DFT results

Formula, Space group, System, Theory, Work function [eV]
Fe4ZnGa, C2/m, "(010) surface, 4.0 Å film", HSE, 4.50
Co-Pd-Ni compound Co₄PdNi, Amm2, "(010)-oriented surface, slab thickness = 3.8 Å", GGA-PBEsol, 4.65
tantalum telluride Ta₂Te₃, P2₁/m, "two-dimensional structure, 2-layer", rVV10, 4.46
La-Au-Zn-Ga compound LaAu₂ZnGa, I-4m2, "(100)-oriented surface, slab thickness = 4.3 Å", GGA-PBEsol, 4.08
Cr-Ru compound CrRu₃, Pmmn, "(001)-oriented surface, slab thickness = 13.8 Å", HSE, 4.67
niobium sulfide Nb₃S₄, P-3m1, "two-dimensional structure, 1-layer slab", HSE03, 5.80
Rh-Cu-Zn compound RhCu₄Zn₅, P4/mmm, "(101)-oriented surface, slab thickness = 11.6 Å", HSE, 4.20
Ca-Y-Ga compound Ca₂YGa₆, -, "film with its surfaces parallel to the (10-10) planes, film thickness ca. 13 Å, Miller–Bravais indices {11-20} in the hexagonal parent, Sc substitution at the outermost Ca positions", HSE12s+SOC, 4.58